Ir thermal ALD on Ir(111) with Ir(C2H4)2(acac) as precursor and SiH(CH3)3 as co-reactant, doses: 10 Pa for 2 s then 100 Pa for 10 s, with 5 s purges, acac: acetylacetonate by a mean-field microkinetic model on r²SCAN+rVV10//rev-vdW-DF2 (worse than guessing on published processes) (remark: this model missed its lab check; the model has no sink for the precursor's carbon, so any that stays limits growth; no growth of Ir, with solid C favoured; that may be false, as this functional puts deposition too far uphill) => net Ir growth per cycle at 200 °C 0.00 atoms/nm²